Computed values

crystal & space group & method & remark & result \\
\hline
SrSnSiO5 & C2/c & DFT-r2SCAN & - & nearest neighbours (Si–O) 1.64 Å; nearest neighbours (Sn–O) 1.95 Å; nearest neighbours (Sr–O) 2.37 Å \\
AgBiZnO4 & Imma & r2SCAN with spin–orbit coupling & The undoped crystal's own electrons and holes change the coefficient by 10 μV/K or more up to 10²¹ per cm³ at 300 K, up to 10²¹ at 600 K and up to 10²¹ at 900 K, and the second set's often at heavier doping and lower temperature too. Those values, of which some even have their sign reversed, hang on the overlap, and on giving electrons and holes the same relaxation time. r2SCAN can close a real gap. HSE06 gives these bands a gap of 0.37 eV; The holes are so heavy that they may hop rather than move in bands, which the calculation assumes & undoped carriers of each sign (300 K) 1.2e+20 per cm³; undoped carriers of each sign (600 K) 2.4e+20 per cm³; undoped carriers of each sign (900 K) 3.8e+20 per cm³ \\